DFT results

crystal; case; method; result
gaseous TaCl4(acac); name: (acetylacetonato)tetrachlorotantalum; ωB97X-D3(BJ); "length of the shortest bond between central Ta and ligand Cl 2.291 angstrom; longest Ta–Cl distance from the central atom to a ligand 2.332 angstrom; distance between the central Ta atom and a coordinating O atom 2.049 angstrom; minimum Cl-Ta-Cl angle 93 °; largest Cl–Ta–Cl bond angle 169 °; narrowest Cl–Ta–O angle 85 °"
gaseous TaCl4(dmae); name: tetrachloro(2-dimethylaminoethoxo)tantalum; ωB97X-D3(BJ); "length of the shortest bond between central Ta and ligand Cl 2.283 angstrom; longest Ta–Cl distance from the central atom to a ligand 2.355 angstrom; Ta–O separation 1.874 angstrom; Ta–N separation 2.446 angstrom; minimum Cl-Ta-Cl angle 87 °; largest Cl–Ta–Cl bond angle 174 °"
gaseous TaCl4(NC4H8)⁻; doublet, anion of: tetrachloro(pyrrolidino)tantalum; ωB97X-D3(BJ); "length of the shortest bond between central Ta and ligand Cl 2.369 angstrom; longest Ta–Cl distance from the central atom to a ligand 2.430 angstrom; Ta–N separation 1.959 angstrom; minimum Cl-Ta-Cl angle 89 °; largest Cl–Ta–Cl bond angle 175 °; narrowest Cl–Ta–N angle 92 °"
gaseous TaCl4I⁻; doublet, anion of: tetrachloroiodotantalum; ωB97X-D3(BJ); "length of the shortest bond between central Ta and ligand Cl 2.318 angstrom; longest Ta–Cl distance from the central atom to a ligand 2.398 angstrom; Ta–I separation 2.751 angstrom; minimum Cl-Ta-Cl angle 90 °; largest Cl–Ta–Cl bond angle 125 °; narrowest Cl–Ta–I angle 90 °"